Computed values

MgSn intermetallic (space group P-6m2, #187), cell parameters taken from InSn / HSE06 hybrid DFT / calculated band gap 0.00 eV